{"compound": "the reaction MoF2* → MoF* + F* on Mo(110) precovered with 6.2 O per nm²", "system": "1.12 nm² cell", "method": "r²SCAN+rVV10//rev-vdW-DF2", "remark": "the same calculation in rev-vdW-DF2 missed its lab check on clean surfaces' barriers; the layer rearranges into a higher form than its reference, and a lower one may exist", "activation barrier relative to the adsorbed reactant [eV]": 0.53, "reverse activation barrier from the separately adsorbed products [eV]": 0.55, "ΔΔE_TS (covered − clean, each vs. gas phase) [eV]": 0.61}
{"compound": "the reaction SiSiSi* → Si2* + Si* on Ru(10-15)", "method": "optB88-vdW//rev-vdW-DF2", "remark": "the same calculation in rev-vdW-DF2 missed its lab check; an adsorbate's atoms are at most weakly bonded to each other; the barrier may be too low, as DFT didn't follow the whole path", "activation barrier relative to the adsorbed reactant [eV]": 0.90}